phosphorus on the Ni sublattice at the Σ3 (111)[11̄0] symmetric tilt grain boundary in NiAl with the CsCl structure (GB solute coverage = 1.76 atoms nm⁻²) was studied in DFT-r2SCAN (remark: not checked against measurements), where its energy of segregation from the same kind of site in bulk NiAl to the most stable site (negative if bound) equals -1.48 eV.
an O dangling bond (backed by three Hf) near the interface of amorphous HfO2 on monolayer WS2 (1.4 Å into the amorphous HfO2 from interface 2, total charge 0, reaction: O-H + H′2 → O-H′ + HH′) was studied in RPBE + transition-state theory with a kT/h prefactor (remark: one path at one site in one model; more than one step, with one saddle converged; not checked against measurements), where its decadic logarithm of the forward rate constant in 1/s, corrected for zero-point energy, at 125 °C equals 1.0, its decadic logarithm of the forward rate constant in 1/s, corrected for zero-point energy, at 400 °C equals 6.1, its log10(k_rev/s⁻¹) with zero-point energy correction at 125 °C equals 1.2 and its log10(k_rev/s⁻¹) with zero-point energy correction at 400 °C equals 6.2.
An O atom (bonded to 2 In and 2 Zn; 2.63 Å from the defect) at an O vacancy (charge 0; the missing O was bonded to 4 In; nearest metals In at 1.7 Å, In at 1.8 Å, In at 2.5 Å, Zn at 2.9 Å and In at 2.9 Å) in amorphous In-Zn oxide (In:Zn = 1:2) was studied in HSE06 on r2SCAN geometries (remark: such values missed their lab check; a learned potential made the glass; includes a lasting rearrangement of the glass), where its C_Q(¹⁷O) equals 1.59 MHz.
Within transition-state theory on HSE06-D3(BJ)//r2SCAN+rVV10, the reaction MoCl5 → MoCl4* + Cl* at a full inhibitor layer of 3-hexyne (bound by hexyne + H* → C6H11*; 2.5 per nm²) on amorphous HfO2 with 6.7 OH per nm² (1.19 nm² cell, gas at 10 Pa) (remark: not checked against measurements; an unconfirmed saddle; in the adsorbed product the ligand only bridges to the surface; includes a rearrangement of the surface; one patch of a glass that a learned potential made; the adsorbed precursor is ionized, so this holds only at about one per cell; the product can fall back, so it assumes a further step that takes 1 s; with estimated vibrations) is found to have a log₁₀ of the net reaction rate per surface site (s⁻¹) at 250 °C, side reactions ignored of 0.4, a log₁₀ of the net reaction rate per surface site (s⁻¹) at 400 °C, side reactions ignored of 0.0 and a log₁₀ of the net reaction rate per surface site (s⁻¹) at 550 °C, side reactions ignored of -2.0.
wurtzite Al₀.₈₃Sc₀.₁₇N containing 12.5 at.% lanthanum relative to total cations (zero stress, one Al₃₄Sc₈La₆N₄₈ SQS supercell, coherent switching path through the planar layered-hexagonal structure) was studied in DFT-PBEsol (remark: the same calculation in r2SCAN+rVV10 missed its lab check; real films switch at far lower fields), where its ideal coercive field from the steepest point of the switching energy profile, forward equals 20.4 MV/cm and its intrinsic coercive field from the maximum slope of the switching path, backward equals 25.3 MV/cm.
Within HISS, interstitial O in non-crystalline In-Zn oxide of metal ratio In:Zn = 2:1 (at a site where it rests at charge 0 as a peroxide ion, with O bonded to Zn at 1.96 Å, In at 2.20 Å, In at 2.56 Å, and O bonded to Zn at 2.03 Å, In at 2.23 Å, Fermi level at the conduction band minimum, against ½O2) (remark: a learned potential made the glass; not checked against measurements, and a related check on crystals missed; a single hole may be bound too weakly; one site in one model) is found to have an E^f (q = -1) of -0.35 eV.
Within scalar-relativistic r2SCAN, an isolated pair of neutral Fe and Co atoms (lowest electronic state found, the interaction energy over the bare nuclei's repulsion) (remark: not checked against measurements; r2SCAN's free Co atom has a configuration that isn't the lowest in CCSD(T)) is found to have a V(r)/[Z₁Z₂e²/(4πε₀r)] at a separation of 0.8 Å of 0.0141, a V(r)/[Z₁Z₂e²/(4πε₀r)] at a separation of 0.9 Å of 0.00919, a V(r)/[Z₁Z₂e²/(4πε₀r)] at a separation of 1 Å of 0.00583, a V(r)/[Z₁Z₂e²/(4πε₀r)] at a separation of 1.1 Å of 0.00364, a V(r)/[Z₁Z₂e²/(4πε₀r)] at a separation of 1.2 Å of 0.00228 and a V(r)/[Z₁Z₂e²/(4πε₀r)] at a separation of 1.3 Å of 0.00140.
The reaction MoO2Cl2 → MoO2Cl* + Cl* at a full inhibitor layer of butanethiol (bound by BuSH → C4H9* + S* + ½ H2; 2.7 per nm²) on bare W(110) (1.48 nm² cell) was studied in optB88-vdW//r2SCAN+rVV10 (remark: not checked against measurements; the inhibitors move aside, over an unknown barrier), where its reaction energy before product desorption, relative to the separated reactants equals -2.22 eV.